Computed values

C₃AsN₃F₈ (C2/c); r²SCAN+rVV10; cell volume per atom: 12.5 Å^3/atom